Computed values

Fe9ZnGe2 in I4/mmm, #139 / r²SCAN / bulk modulus 159 GPa
Na2As2Se5 in C2/m, #12 / r2SCAN+rVV10 shifted to the HSE06 gap / refractive index at 589 nm 3.00
K3Tl2US6 in P-1, #2 / HSE / sizes of the largest moments within atomic spheres (U) 1.11 μB
P4/nmm InBi (001) contact on R-3m Ge4As2Te7 (0001) / r2SCAN+rVV10 with HSE06 band edges (remark: this method failed a lab check: a barrier's change between two metals on one substrate) / electron barrier 0.24 eV
CdS in R3m, #160, negative charge carriers (e⁻) / HSE06+SOC / Seebeck coefficient at 900 K (doping 1e+18 per cm³) -417 μV/K
stannite Cu2HgSiTe4 in I-42m, #121, Si-on-Cu antisite / HSE / transition level above valence band (+3/+1) 0.15 eV / transition level below conduction band (+3/+1) 0.75 eV / transition level below conduction band (+1/-1) 0.22 eV
Co(CO3)(O2) in P1, #1 / r2SCAN+U+rVV10 / hole mass (along b) 1.7 m_e / hole mass (at 2° from a) 5.0 m_e / hole mass (at 2° from the normal to the ab plane) 45 m_e
IrPd8Pt2 in C2/m, #12 / r2SCAN+SOC / magnetic anisotropy constant 6.33 MJ/m³ / magnetic anisotropy energy 6.5 meV per magnetic atom / magnetic anisotropy field 52 T / magnetic hardness parameter 9.29 / bound on the energy product 18 kJ/m³
Cs8Au3I4 in C2/m, #12 / r2SCAN+rVV10 / electron mass (along b) 0.61 m_e / electron mass (at 7° from c) 1.7 m_e / electron mass (at 7° from the normal to the bc plane) 3.3 m_e
P-4m2 AlInAs2(001) [zincblende (100)] on I-42d MgSiAs2(001), fit 2 / r2SCAN+rVV10 with HSE06 band edges (remark: not checked against measurements) / valence offset (film less substrate) 0.16 eV
Mg2Co3MnS8 in R-3m, #166 / r2SCAN+SOC / magnetic anisotropy constant -0.0046 MJ/m³ / magnetic anisotropy energy -0.0069 meV per magnetic atom
amorphous Ni65Mg22Mo7Ta6 / r²SCAN (remark: a learned potential made the glass; the density missed its lab check) / Young's modulus 103.713 GPa / mean coordination by solid-angle shells 12.187 / mean bond length by solid-angle shells 2.627 Å
Cu2SiS3 in Imm2, #44 / GW (G₀W₀@r2SCAN) / theoretical band gap 1.27 eV [experiment: Cu2SiS3 (phase not stated): band gap 2.56 eV]
Fe3Ni3Ir2 in Immm, 193Ir Mössbauer spectrum / r²SCAN / quadrupole splitting (Ir) 1.28 mm/s / field gradient Vzz (Ir) 8.33 ×10²¹ V/m² / field gradient's asymmetry (Ir) 0.02
monoclinic BiMnO3 in C2/c, #15 / r2SCAN0 / volume 12.3 Å³/atom
C13H9N4S3 in P-1, #2 / r2SCAN+rVV10 / formation energy 0.09 eV/atom